Simulation summary

Q: What does r²SCAN give for BaIrF6 (R-3m)?
A: The first-neighbor distance r(Ir–F) is 1.94 Å and the first-neighbor distance r(Ba–F) is 2.80 Å.

Task: estimate the r²SCAN result for tetragonal LaY<sub>4</sub> (I4/m, #87).
Answer: free-carrier plasma energy without interband screening 2.35 eV, lowest plasmon energy 11.35 eV, Q<sub>LSP</sub> (−ε′/ε″) at 633 nm 0.32, fraction of incident sunlight absorbed by an opaque specimen 39 %, luminous transmittance T<sub>lum</sub> for a 10 nm thin film 28 % and mean imaginary part of the interband dielectric function from 800 to 2500 nm 36

Task: estimate the r2SCAN+rVV10 shifted to the HSE06 gap result for triclinic C<sub>13</sub>H<sub>12</sub>ClNO<sub>2</sub> (P-1, #2).
Answer: n(589 nm) at 24° from the b axis 1.58, refractive index n at 31° from [100] (λ = 589 nm) 1.88 and refractive index n for 589 nm light polarised at 14° to the c axis 2.18

Q: What does r2SCAN+rVV10 give for C5H4CuN2O4 (P21/c)?
A: The shear modulus G is 11.2 GPa, the Young's modulus (Y) is 29.7 GPa, the Poisson's ratio ν is 0.33, the calculated density is 2.30 g/cm³, the bulk modulus is 26.7 GPa and the elastic anisotropy (universal index) is 1.5.